DFT results

r2SCAN predicts that SrAgScSe3 [C2/m] has a B/G of 2.17, a longitudinal speed of sound of 4.17 km/s, a shear-wave speed cs of 2.23 km/s, a Debye-averaged speed of sound of 2.49 km/s, a Debye characteristic temperature of 254 K and a minimal lattice thermal conductivity (k_min) of 0.57 W/(m K).

r2SCAN gives Ba2GaNbO6 [Fm-3m] a B/G of 1.84, a longitudinal speed of sound of 6.58 km/s, a shear-wave speed cs of 3.70 km/s, a Debye-averaged speed of sound of 4.11 km/s, a Debye characteristic temperature of 519 K and a minimal lattice thermal conductivity (k_min) of 1.4 W/(m K).

r2SCAN gives PdAuO2 [C2/m] a B/G of 3.68, a longitudinal speed of sound of 4.13 km/s, a shear-wave speed cs of 1.84 km/s, a Debye-averaged speed of sound of 2.08 km/s, a Debye characteristic temperature of 258 K and a minimal lattice thermal conductivity (k_min) of 0.75 W/(m K).

r²SCAN+rVV10 gives C10H12CdO8 [C2/c] a B/G of 2.47, a longitudinal speed of sound of 3.88 km/s, a shear-wave speed cs of 1.99 km/s, a Debye-averaged speed of sound of 2.23 km/s, a Debye characteristic temperature of 319 K and a minimal lattice thermal conductivity (k_min) of 1.0 W/(m K).